Compound & Space group & Functional & net magnetization [Bohr magnetons per atom] \\
\hline
Pd4LaBaRa2 & #6 & r2SCAN & 0.00 \\
Al2MgSi2O8 & #64 & r2SCAN & 0.00 \\
Sn4Rh & #142 & r2SCAN & 0.00 \\
TiBa3S5 & #140 & r2SCAN & 0.00 \\